[r2SCAN meta-GGA] low-density a-InGaZnO4 (ρ = 5.24 g/cm³), O atom (bonded to 2 In and 1 Ga; 3.74 Å from the defect) at an O vacancy (charge +2; the missing O was bonded to 2 Ga and 1 Zn; nearest metals Zn at 1.7 Å, Ga at 2.6 Å, Ga at 2.8 Å, Ga at 3.6 Å and Ga at 3.7 Å) (remark: not checked against measurements; a learned potential made the glass; includes a lasting rearrangement of the glass; without the cell's charged background, about 0.2 eV higher per unit of positive charge; with the core hole its sign may differ): initial-state chemical shift of the O 1s binding energy from its mean in the defect-free film = 0.26 eV, O 1s binding energy shift in the initial-state approximation, relative to the same atom without the defect = -0.05 eV